First-principles data

elementary step CH2C* → CH2* + C* on the Ru/Si-terminated (110) surface of RuSi in the CsCl structure by harmonic transition-state theory on r²SCAN+rVV10//rev-vdW-DF2 (remark: the same calculation in rev-vdW-DF2 missed its lab check on barriers) => log10(kf/s⁻¹) at 200 °C -10.7, log10(kf/s⁻¹) at 300 °C -6.5, log10(kf/s⁻¹) at 400 °C -3.6, log10 of the reverse reaction rate per site in s⁻¹ at unit coverages and 300 °C 3.0
reaction Ir(cod)(Cp)* + O* → Ir(cyclo[CCH2CH2CHCHCH2CH2CH])(Cp)* + OH* on Ir(111), cod: 1,5-cyclooctadiene by harmonic transition-state theory on RPBE//rev-vdW-DF2 (remark: a lower path, on which other bonds change too, may exist) => 200 °C forward rate constant per site at unit coverages, log10(k/s⁻¹) 3.1, 300 °C forward rate constant per site at unit coverages, log10(k/s⁻¹) 4.9, 400 °C forward rate constant per site at unit coverages, log10(k/s⁻¹) 6.1, log10 of the reverse reaction rate per site in s⁻¹ at unit coverages and 300 °C -4.2
transfer of one bromine atom from adsorbed Al(CH3CH(CH2)CH3)Br2 to the Al/Sc-terminated Al3Sc(111) surface leaving adsorbed Al(CH3CH(CH2)CH3)Br by harmonic transition-state theory on optB88-vdW//rev-vdW-DF2 (remark: the same calculation in rev-vdW-DF2 missed its lab check on barriers) => log10(kf/s⁻¹) at 200 °C 11.5, log10(kf/s⁻¹) at 300 °C 11.6, log10(kf/s⁻¹) at 400 °C 11.7, log10 of the reverse reaction rate per site in s⁻¹ at unit coverages and 300 °C 10.3, log10 of the reaction probability per incident gas molecule at 300 °C 0.0
BN* → B* + N* dissociation on Si-terminated RhSi(011) (MnP type, axes b < a < c) by harmonic transition-state theory on RPBE//rev-vdW-DF2 => log10(kf/s⁻¹) at 200 °C -16.1, log10(kf/s⁻¹) at 300 °C -11.0, log10(kf/s⁻¹) at 400 °C -7.5, log10 of the reverse reaction rate per site in s⁻¹ at unit coverages and 300 °C 6.4